Computed values

Calculations on an O atom (bonded to 1 In, 1 Ga and 1 Zn; to 1 In, 1 Ga and 2 Zn without the defect; 3.78 Å from the defect) at interstitial H (charge +1; as a hydroxyl; nearest metals Zn at 2.4 Å, Zn at 2.5 Å, In at 2.7 Å, Ga at 2.7 Å and Zn at 2.8 Å) in a-InGaZnO₄ cooled at a rate of 3 × 10¹² K/s with LAK on r2SCAN geometries (remark: such values missed their lab check; a learned potential made the glass; includes a lasting rearrangement of the glass) yield a C_Q (e²qQ/h) of ¹⁷O of 3.63 MHz.